At the CHGNet 0.3.0 (machine-learned potential) level, monoclinic ordered Ge₀.₅Si₁.₅C₃ (space group Cm) (-2.4% biaxial strain in the (010) plane) (remark: doubtful: it relaxed to a cell whose proportions differ from the given one's by over 8%) shows an energy relative to the unstrained structure of 17.14 meV per atom and an average in-plane stress (tensile positive) of -12.19 GPa. According to PBE+D3(BJ), monoclinic ordered HfS₀.₅SeTe₀.₅ (space group Cm) (+2.4% uniaxial strain along [001]) has an energy relative to the unstrained structure of 4.115 meV per atom and a uniaxial normal stress (compression negative) of 2.329 GPa. At the PET-OMat-S (machine-learned potential) level, Ga3ScAl2N6 (space group P31m) (+0.5% biaxial strain in the (0001) plane) shows an energy relative to the unstrained structure of 0.657 meV per atom and an average in-plane stress (tensile positive) of 1.783 GPa. At the LDA level, orthorhombic BN (boron nitride) (space group Fmm2) (-3% uniaxial strain along [001]) shows an energy relative to the unstrained structure of 21.89 meV per atom and a uniaxial normal stress (compression negative) of -27.76 GPa. At the SevenNet-l3i5 (machine-learned potential) level, monoclinic Ge₂Sb₂Te₅ (GST-225) (space group Cm) (+2% biaxial strain in the (001) plane, other dimensions held) shows an energy relative to the unstrained structure of 5.977 meV per atom and an average in-plane stress (tensile positive) of 1.400 GPa. According to MACE-MPA-0 (machine-learned potential), Ge5SnSiC5 (space group Pm) (-1% uniaxial strain along [010]) has an energy relative to the unstrained structure of 0.557 meV per atom and a uniaxial normal stress (compression negative) of -1.263 GPa. According to GFN1-xTB (tight binding), W3MoSe8 (space group Imm2) (-2.25% biaxial strain in the (010) plane) has an energy relative to the unstrained structure of 11.82 meV per atom and an average in-plane stress (tensile positive) of -4.613 GPa. At the PET-OMat-S (machine-learned potential) level, orthorhombic ordered Si₀.₇₅Ge₀.₂₅O₂ (space group Pmmm) (+1.5% uniaxial strain along [100], other dimensions held) shows an energy relative to the unstrained structure of 3.609 meV per atom and a uniaxial normal stress (compression negative) of 8.936 GPa. According to PBEsol, RuOS (space group Pmn21) (+0.8% biaxial strain in the (001) plane) has an energy relative to the unstrained structure of 1.728 meV per atom and an average in-plane stress (tensile positive) of 3.080 GPa. According to SevenNet-0 (machine-learned potential), Sn3Si2 (space group Cm) (-3% biaxial strain in the (001) plane, other dimensions held) has an energy relative to the unstrained structure of 18.46 meV per atom and an average in-plane stress (tensile positive) of -3.525 GPa. At the PET-MAD-S 1.6 (machine-learned potential) level, thortveitite-type Cd2As2O7 (space group C2/m) (+0.75% biaxial strain in the (001) plane) shows an energy relative to the unstrained structure of 0.547 meV per atom and an average in-plane stress (tensile positive) of 0.842 GPa. At the PET-OMat-S (machine-learned potential) level, Chevrel phase Mo₆CaS₈ (-0.8% uniaxial strain along [0001]) shows an energy relative to the unstrained structure of 0.395 meV per atom and a uniaxial normal stress (compression negative) of -1.010 GPa. At the Stillinger-Weber (force field) level, trigonal CdHg₂SeTe₂ (space group P3m1) (+3.6% shear strain between [1-100] and [11-20]) shows an energy relative to the unstrained structure of 2.473 meV per atom and a τ_shear of 0.687 GPa. At the bond-order (force field) level, wurtzite CdTe (space group P63mc) (-1% uniaxial strain along [1-100]) shows an energy relative to the unstrained structure of 0.465 meV per atom and a uniaxial normal stress (compression negative) of -0.412 GPa. At the optB88-vdW level, a nanosheet of InOCl (indium oxide chloride) (+1.2% biaxial strain in its plane) shows an energy relative to the unstrained structure of 2.544 meV per atom and an avg. in-plane σ2D (tension > 0) of 1.359 N/m. According to PET-OMat-S (machine-learned potential), trigonal NbZr₂O₆ (space group P3̄m1) (+1% biaxial strain in the (11-20) plane, other dimensions held) has an energy relative to the unstrained structure of 3.352 meV per atom and an average in-plane stress (tensile positive) of 4.838 GPa. At the HSE06+D3(BJ) level, orthorhombic ordered Cd₀.₈Hg₀.₂S (space group Imm2) (+3% biaxial strain in the (001) plane, other dimensions held) (remark: doubtful: it includes the strain energy of another functional's geometry) shows an energy relative to the unstrained structure of 21.74 meV per atom. According to r2SCAN+D3(BJ), ZrTiS3Se (space group P3m1) (+2% uniaxial strain along [11-20], other dimensions held) has an energy relative to the unstrained structure of 3.281 meV per atom and a uniaxial normal stress (compression negative) of 2.612 GPa. At the EAM (force field) level, FeCoPtNi (space group Pmmm) (-2% uniaxial strain along [010]) shows an energy relative to the unstrained structure of 0.864 meV per atom and a uniaxial normal stress (compression negative) of -1.085 GPa. At the PET-OMAD-S (machine-learned potential) level, corundum-type indium sesquioxide (-1% biaxial strain in the (0001) plane) shows an energy relative to the unstrained structure of 2.373 meV per atom and an average in-plane stress (tensile positive) of -2.992 GPa. At the MACE-MPA-0 (machine-learned potential) level, orthorhombic nickel monogermanide (space group Pnma) (-2% biaxial strain in the (001) plane) shows an energy relative to the unstrained structure of 6.359 meV per atom and an average in-plane stress (tensile positive) of -3.772 GPa. At the PET-OMAD-S+D3(BJ) (machine-learned potential) level, cubic ordered BaZr₀.₅Ti₀.₅O₃ (space group Fm3̄m) (+4.5% biaxial strain in the (001) plane) shows an energy relative to the unstrained structure of 52.19 meV per atom and an average in-plane stress (tensile positive) of 12.86 GPa. According to PBEsol, orthorhombic Hf₂ZrNbO₈ (space group Amm2) (+1.5% shear strain between [001] and [010]) has an energy relative to the unstrained structure of 0.228 meV per atom and a τ_shear of 0.389 GPa. According to PET-OMAD-S (machine-learned potential), Ca2In (space group Pnma) (-1% biaxial strain in the (001) plane) has an energy relative to the unstrained structure of 1.211 meV per atom and an average in-plane stress (tensile positive) of -0.644 GPa.